Simulation summary

| formula | symmetry | case | method | distance between the Si-N neighbours that the load stretches most (at 12.5% tensile strain) [Å] | distance between the Si-N neighbours that the load stretches most (at 15% tensile strain) [Å] | distance between the Si-N neighbours that the load stretches most (at 17.5% tensile strain) [Å] | distance between the Si-N neighbours that the load stretches most (at 19.2% tensile strain) [Å] | distance between the Si-N neighbours that the load stretches most (at 20% tensile strain) [Å] |
|---|---|---|---|---|---|---|---|---|
| Si3N4 | P63/m, No. 176 | β-Si3N4 type, [2-1-13] tension, other stress components relaxed | r2SCAN | 1.803 | 1.825 | 1.852 | 1.875 | 1.884 |